DFT results

r2SCAN+rVV10 predicts that ordered Sn0.5Ge0.5Se0.75Te0.25 (No. 6) (+4.5% uniaxial strain along [010]) (remark: without LO-TO splitting) has a top zone-centre optical mode of 210 cm-1.
r2SCAN gives LaLuInF7 (Amm2) (remark: without LO-TO splitting) a top zone-centre optical mode of 499 cm-1.
GFN1-xTB (tight binding) gives Ga2Al2P3Bi (No. 156) (remark: without LO-TO splitting) a top zone-centre optical mode of 338 cm-1.
r2SCAN gives BeCN2 (No. 119) (at 5 GPa) (remark: without LO-TO splitting) a top zone-centre optical mode of 2217 cm-1.